Computed values

At the DFT (PBEsol) level, Ar at the Σ13 (320) symmetric tilt grain boundary about [001] in fcc Cu (solute coverage of one atom per 0.69 nm²) (remark: only its sign in r2SCAN was checked against measurements) shows a solute-induced change in the work of separation per solute atom in the Rice-Wang model, solute staying where cleavage leaves it (negative = embrittling) of -4.06 eV. At the DFT (PBEsol) level, Ni segregant at the N-terminated Ir(111)/TiN(111) coincidence interface (Γ = 1/1.02 atoms/nm², 16:13 interface supercell, twisted by 13.9°, TiN lattice strained 0.8% and 0.8%) (remark: the same calculation in r2SCAN missed its lab check; an idealized interface, with no sites tried inside the TiN) shows a Rice-Wang change in cleavage work per impurity atom (negative when embrittling), impurity left on the TiN side of the cleaved interface of 0.78 eV. At the DFT (PBEsol) level, Sb substituting for Si at the metastable form of the coincidence interface of Si-terminated NiSi2(111) with N-terminated TiN(111) (Γ = 1/0.88 atoms/nm², 7:12 interface supercell, twisted by 10.9°, TiN lattice strained -2.8% and -2.8%) (remark: the same calculation in r2SCAN missed its lab check; an idealized interface, with no sites tried inside the TiN; the clean interface may be only metastable; the fracture surfaces are metastable; the conductor would break within itself first) shows a Rice-Wang change in cleavage work per impurity atom (negative when embrittling), impurity left on the TiN side of the cleaved interface of -2.11 eV. At the r2SCAN meta-GGA level, S dopant at the coincident-lattice interphase boundary between Ru(0001) and body-centred cubic Ta(110) (A = 0.76 nm² per solute, coincidence lattice of 6:5 surface meshes, azimuthal rotation 19.5°, Ta strained by 0.2% and -1.8%) (remark: this method missed its lab check; an idealized interface, with no sites tried inside the Ta; the conductor would break within itself first) shows a change in ideal work of separation per segregant atom, Rice-Wang thermodynamic model, segregant on the Ta fracture surface (negative if embrittling) of -3.99 eV and a ΔW_sep (solute on the Ta fracture surface) of -0.84 J/m². According to r2SCAN meta-GGA, Mg at the coincidence interface of Ir(111) with Ta-terminated WC-type TaN(0001) (one solute atom per 1.02 nm², matched at 16:13 surface cells, rotated by 13.9°, TaN strained by 2.7% and 2.7%) (remark: this method missed its lab check; an idealized interface, with no sites tried inside the TaN; the host has moments that may be an artifact; the conductor would break within itself first) has a Rice-Wang change in cleavage work per impurity atom (negative when embrittling), impurity left on the TaN side of the cleaved interface of 0.19 eV and an areal change in work of separation caused by the solute (negative if embrittling), solute on the TaN fracture surface of 0.03 J/m². At the r2SCAN meta-GGA level, Ti at the fcc Ir Σ9 (114)[11̄0] symmetric tilt GB (solute coverage of one atom per 1.25 nm²) (remark: only its sign was checked against measurements; the parted cell's thin grains changed as it relaxed) shows a solute-induced change in the work of separation per solute atom in the Rice-Wang model, solute staying where cleavage leaves it (negative = embrittling) of 0.49 eV and an areal change in separation energy caused by the solute, with no solute rearrangement to other sites on the fracture surface of 0.06 J/m². According to r2SCAN meta-GGA, Cr at the Σ3 (112)[1-10] symmetric tilt grain boundary in bcc Mo (one solute atom per 0.73 nm²) (remark: only its sign was checked against measurements) has a free-surface minus interface segregation energy per solute atom (Rice-Wang, negative = embrittling), with the most stable site on either fracture surface of -0.37 eV and a change in ideal work of separation per area, solute in its most stable free-surface site on either side of -0.08 J/m². At the DFT (PBEsol) level, Ga at the coincidence interface of Mo(110) with bcc Ta(110) (one solute atom per 0.63 nm², matched at 9:8 surface cells, rotated by 19.5°, Ta strained by 1.1% and 1.1%) (remark: the same calculation in r2SCAN missed its lab check; an idealized interface, with no sites tried inside the Ta; an atom of the conductor has entered the other material) shows a change in ideal work of separation per segregant atom, Rice-Wang thermodynamic model, segregant on the Ta fracture surface (negative if embrittling) of -1.16 eV. At the RPBE level, Cu replacing Ni at the coincidence interface between NiAl(110) and Ru(0001) (A = 0.93 nm² per solute, coincidence lattice of 8:15 surface meshes, azimuthal rotation 30°, Ru strained by -0.2% and -2.2%) (remark: the same calculation in r2SCAN missed its lab check; an idealized interface, with no sites tried inside the Ru; the conductor would break within itself first) shows a change in ideal work of separation per segregant atom, Rice-Wang thermodynamic model, segregant on the Ru fracture surface (negative if embrittling) of 1.04 eV. At the rev-vdW-DF2 level, Ni impurity at the coincidence-matched Cu(111)/bilayer-graphene heterointerface (one solute in every 0.66 nm², 12:13 surface cells coincident, 16.1° twist, graphene lattice strained by -1.5% and -1.5%) (remark: the same calculation in r2SCAN missed its lab check; an idealized interface, with no sites tried inside the graphene) shows a change in ideal work of separation per segregant atom, Rice-Wang thermodynamic model, segregant on the Cu fracture surface (negative if embrittling) of 0.01 eV. At the RPBE level, Cl substituting for Si at the tetragonal MoSi₂(110)/N-terminated WC-type TaN(0001) coincidence interface (Γ = 1/0.71 atoms/nm², 4:9 interface supercell, twisted by 0.1°, TaN lattice strained 2.8% and 2.5%) (remark: the same calculation in r2SCAN missed its lab check; an idealized interface, with no sites tried inside the TaN; the fracture surfaces are metastable) shows a Rice-Wang change in cleavage work per impurity atom (negative when embrittling), impurity left on the TaN side of the cleaved interface of -2.95 eV. At the DFT (PBEsol) level, Ti substituting for Rh at the coincidence interface of RhAl(110) with O-terminated α-quartz SiO2(0001) (one solute atom per 1.25 nm², matched at 10:6 surface cells, rotated by 0°, SiO2 strained by 0.9% and -1.1%) (remark: the same calculation in r2SCAN missed its lab check; an idealized interface, with no sites tried inside the SiO2; the partner has distorted; the conductor would break within itself first; the fracture surfaces are metastable; the bare oxygen-rich face may have a lower form) shows a Rice-Wang change in cleavage work per impurity atom (negative when embrittling), impurity left on the RhAl side of the cleaved interface of 1.09 eV. At the RPBE level, chlorine solute at the Σ5 (210)[001] coincidence-site-lattice symmetric tilt boundary in bcc tungsten (solute coverage of one atom per 0.90 nm²) (remark: only its sign in r2SCAN was checked against measurements; the fracture surfaces are metastable) shows a solute-induced change in the work of separation per solute atom in the Rice-Wang model, solute staying where cleavage leaves it (negative = embrittling) of -4.48 eV. At the DFT (PBEsol) level, θ-CuAl₂(001)/WC-type TaN(0001) coincidence interface with Al and Ta terminations respectively, Mn on an Al site (Γ = 1/1.08 atoms/nm², 3:15 interface supercell, twisted by 15°, TaN lattice strained 0.1% and -3.7%) (remark: the same calculation in r2SCAN missed its lab check; an idealized interface, with no sites tried inside the TaN; the fracture surfaces are metastable; the conductor would break within itself first) shows a Rice-Wang change in cleavage work per impurity atom (negative when embrittling), impurity left on the TaN side of the cleaved interface of 0.81 eV. At the RPBE level, Zn substituted for Al at the (211) twin boundary of θ-phase CuAl₂ (solute coverage of one atom per 0.74 nm²) (remark: not checked against measurements) shows a free-surface minus interface segregation energy per solute atom (Rice-Wang, negative = embrittling), with the most stable site on either fracture surface of -0.26 eV. According to RPBE, the Mn-for-Si substitution at the CoSi₂(111)/3C-SiC(111) coincidence-lattice interface with Si/Si terminations (Γ = 1/1.10 atoms/nm², 9:13 interface supercell, twisted by 13.9°, SiC lattice strained 1.5% and 1.5%) (remark: the same calculation in r2SCAN missed its lab check; an idealized interface, with no sites tried inside the SiC) has a Rice-Wang change in cleavage work per impurity atom (negative when embrittling), impurity left on the CoSi₂ side of the cleaved interface of -0.38 eV. At the r2SCAN meta-GGA level, interfacial N at coincident Cu(111)/w-AlN(0001) (Al-terminated) (Γ = 1/0.72 atoms/nm², 13:9 interface supercell, twisted by 13.9°, AlN lattice strained -2.2% and -2.2%) (remark: this method missed its lab check; an idealized interface, with no sites tried inside the AlN; the conductor would break within itself first) shows a change in ideal work of separation per segregant atom, Rice-Wang thermodynamic model, segregant on the Cu fracture surface (negative if embrittling) of 1.16 eV and a ΔW_sep (solute on the Cu fracture surface) of 0.26 J/m². According to DFT (PBEsol), Al replacing Si at the coincidence-lattice interface between Si-terminated CoSi₂(111) and β-Si₃N₄(0001) (Γ = 1/0.49 atoms/nm², 4:1 interface supercell, twisted by 0°, Si₃N₄ lattice strained -1.2% and -1.2%) (remark: the same calculation in r2SCAN missed its lab check; an idealized interface, with no sites tried inside the Si3N4; depends on the coverage, as the cell is narrow; the fracture surfaces are metastable; holds only for this coverage, as the guest rebuilds the face; includes a transfer of charge that parted faces wouldn't have) has a Rice-Wang change in cleavage work per impurity atom (negative when embrittling), impurity left on the Si₃N₄ side of the cleaved interface of 0.39 eV. At the RPBE level, Pd at the Σ7 (21-30)[0001] symmetric tilt grain boundary in hcp Ru (one solute atom per 0.61 nm²) (remark: only its sign in r2SCAN was checked against measurements; the host has moments that may be an artifact) shows a free-surface minus interface segregation energy per solute atom (Rice-Wang, negative = embrittling), with the most stable site on either fracture surface of -0.66 eV.